First-principles data

GGA-PBEsol run on Fe₂YLuLi₂H₁₂ (I4̄2d) finished: ρ_calc = 4.86 g/cm3
r2SCAN+U run on In₂MnCoO₆ (R3) finished: ρ_calc = 6.59 g/cm3
r²SCAN run on SnCa₂O₄ (Pmc2₁) finished: ρ_calc = 4.84 g/cm3, decomposition energy (negative if stable) = 47 meV per atom, E_coh = 5.37 eV atom⁻¹
r2SCAN+rVV10 run on Pb₃Se₂S (P3̄m1) finished: ρ_calc = 8.02 g/cm3, decomposition energy (negative if stable) = 3 meV per atom, E_coh = 3.63 eV atom⁻¹
r²SCAN run on Co₂KTe₂ (Cmmm) finished: ρ_calc = 5.42 g/cm3, decomposition energy (negative if stable) = 86 meV per atom, E_coh = 3.34 eV atom⁻¹
r2SCAN+rVV10 run on SnNa₂S₃ (C2/m) finished: ρ_calc = 3.46 g/cm3, decomposition energy (negative if stable) = -56 meV per atom, E_coh = 3.55 eV atom⁻¹ [measured: SnNa2S3 (α (low-temperature), monoclinic, C2/c): density 3.39 g/cm³ (experimental density)]
r2SCAN+rVV10 run on SnO (P4̄3n) finished: ρ_calc = 5.93 g/cm3, E_coh = 4.51 eV atom⁻¹ [measured: SnO (P4/nmm): density 6.45 g/cm³ (given as specific gravity), cohesive energy 837.1 kJ/mol (enthalpy of atomisation at 298.15 K)]
r²SCAN run on OsYb₂H₆ (Fm3̄m) finished: ρ_calc = 9.81 g/cm3, decomposition energy (negative if stable) = -152 meV per atom, E_coh = 3.59 eV atom⁻¹
r²SCAN run on orthorhombic BeSiN2 (Pna21) finished: ρ_calc = 3.24 g/cm3, decomposition energy (negative if stable) = -143 meV per atom, E_coh = 5.91 eV atom⁻¹ [measured: density 3.24 g/cm³ (298 K, X-ray)]
SCAN run on Ir₂Rh₂BaSi₄ (C2/m) finished: ρ_calc = 8.95 g/cm3, N(EF) = 0.35 per eV per atom
r²SCAN run on BeFe₂Si₃ (P3̄m1) finished: ρ_calc = 5.60 g/cm3, E_coh = 4.50 eV atom⁻¹, N(EF) = 0.084 per eV per atom
r²SCAN run on GaZnAgS₃ (Cm) finished: ρ_calc = 4.50 g/cm3, decomposition energy (negative if stable) = 22 meV per atom, E_coh = 3.40 eV atom⁻¹
r2SCAN+rVV10 run on TlBi (Pm-3m) finished: ρ_calc = 11.44 g/cm3, decomposition energy (negative if stable) = 126 meV per atom, E_coh = 2.35 eV atom⁻¹, N(EF) = 0.56 per eV per atom
r²SCAN run on CrAgS₂ (R3m) finished: ρ_calc = 5.08 g/cm3, decomposition energy (negative if stable) = 13 meV per atom, E_coh = 3.80 eV atom⁻¹
r2SCAN+rVV10 run on AlLiSiTe₄ (Pm) finished: ρ_calc = 4.46 g/cm3, decomposition energy (negative if stable) = 77 meV per atom, E_coh = 3.32 eV atom⁻¹
r2SCAN+rVV10 run on ordered Ge₀.₅Si₀.₅As (R3m) finished: ρ_calc = 4.44 g/cm3, E_coh = 3.80 eV atom⁻¹